{"formula": "BiCs2Tl", "sg": "P21/m, monoclinic", "xc": "r2SCAN+rVV10", "distance to the next valence band [eV]": 0.04}
{"formula": "CmBr3", "sg": "Cmcm, orthorhombic", "xc": "HSE06", "calculated least direct gap [eV]": 4.12, "calculated band gap with spin-orbit coupling [eV]": 3.62}
{"formula": "Zr2InB2", "sg": "Cmmm", "xc": "r²SCAN", "mean Bader basin volume (Zr) [Å³]": 14.5, "mean Bader basin volume (In) [Å³]": 26.3, "mean Bader basin volume (B) [Å³]": 10.8}
{"formula": "AuBa3Pd", "sg": "Amm2, orthorhombic", "xc": "r²SCAN", "interband ε2 (0.5 eV)": 52, "interband ε2 (0.75 eV)": 29, "interband ε2 (1 eV)": 23, "interband ε2 (1.25 eV)": 18, "interband ε2 (1.5 eV)": 13, "interband ε2 (2 eV)": 8.5}
{"formula": "Br4OOsRb", "sg": "C2/m, monoclinic", "xc": "r2SCAN+rVV10", "volume [Å³/atom]": 26.1}
{"formula": "AlCaPt2Zn", "sg": "I-4m2, tetragonal", "xc": "r²SCAN", "absorption of a small sphere in water (400 to 700 nm) [μm²/μm³]": 23, "absorption of a small sphere in water (700 to 1350 nm) [μm²/μm³]": 5.6}
{"formula": "InNZr3", "sg": "Pmmm, orthorhombic", "xc": "r²SCAN", "states at the Fermi level [per eV per atom]": 0.64}
{"formula": "Y3Cu2Sn4", "sg": "C2/m", "xc": "r²SCAN", "energy of formation [eV/atom]": -0.57}